Calculated properties

crystal	space group	case	theory	remark	result
gas-phase dissociation Al(vinyl)Cl → Al(vinyl) + Cl	-	-	PBE0-D3(BJ)//ωB97X-D3(BJ)	not checked against measurements	BDE at 0 K 3.69 eV
clean Ru(0001) surface	-	bis(cyclopentadienyl)ruthenium adsorbed on a full inhibitor layer of acetylacetone (enol) (bound by Hacac → C5H7O2* + ½ H2; 2.5 per nm²), A = 1.57 nm² per cell	r2SCAN+rVV10	-	d_min(H_molecule–O_inhibitor) 2.32 Å; precursor Ru height relative to the top of the undisturbed layer (highest heavy atom) -0.1 Å; net Bader charge of the adsorbed molecule 0.00 e
zinc-blende InP	F-43m	Ta on In's site, neutral, 2 unpaired electrons	r²SCAN	-	nearest-neighbor Ta–P distance (4 P atoms) 2.45 Å; radial force constant kr between Ta and each of its 4 nearest P neighbours 8.3 eV/Å²
amorphous Si3N4 with 4.3 NH2 and 4.3 NH per nm², carrying the product of N-H* + WCl5 → N-WCl4* + HCl	-	reaction WCl4* + H2 → WHCl3* + HCl, 1.16 nm² cell, gas at 10 Pa	transition-state theory on HSE06-D3(BJ)//r2SCAN+rVV10	not checked against measurements; its edge-sharing tetrahedra may be unusually reactive; one patch of a glass that a learned potential made; the slab has a lower form	log10 of the net rate per site in s⁻¹ at 150 °C, for this reaction in the absence of competing ones -11.9; log10 of the net rate per site in s⁻¹ at 250 °C, for this reaction in the absence of competing ones -9.2; log10 of the net rate per site in s⁻¹ at 350 °C, for this reaction in the absence of competing ones -7.3; log10 of the net rate per site in s⁻¹ at 450 °C, for this reaction in the absence of competing ones -6.0